Q: What does DFT-PBEsol give for Ti2B2C [P63/mmc]?
A: The net magnetization is 0.00 μ_B/atom.

Q: What does r2SCAN, quasi-harmonic to first order give for BeZnO2 [I-42d]?
A: The direction-averaged linear expansion coefficient αL(300 K) computed with the r2SCAN functional is 5.4 ppm/°C, the average linear thermal expansion coefficient from 300 to 1000 K calculated with r2SCAN is 7.8 ppm/°C, the thermodynamic Gruneisen parameter γth at T = 300 K from the r2SCAN meta-GGA is 0.93 and the constant-volume thermal pressure coefficient at 300 K from the r2SCAN functional is 2.82 MPa/K.